HSE06-D3(BJ)//r²SCAN+rVV10 predicts that the etch step (*NH)SiF(CH3)2 + HF(g) + H2O(g) → *NH2 + H2O(g) + SiF2(CH3)2(g) (HF breaking the last Si-N back bond, with H2O as the proton's relay) on α-cristobalite SiO2(101) with 4.9 single silanols per nm² (1.63 nm² cell) has a calculated Eg of the thin slab before reaction, surface states included of 6.88 eV, a slab HOMO energy vs. vacuum before the reaction step of -7.90 eV, a lowest unoccupied level of the slab relative to the vacuum level before reaction of -1.02 eV, a calculated E_LUMO − E_HOMO of the reacted thin slab (surface states counted, any gas product removed) of 6.97 eV, a highest occupied orbital energy ε_HOMO of the slab relative to E_vac (post-step, any volatile product removed) of -8.25 eV and a lowest unoccupied energy level of the slab relative to vacuum after the reaction step and removal of any gaseous product of -1.28 eV.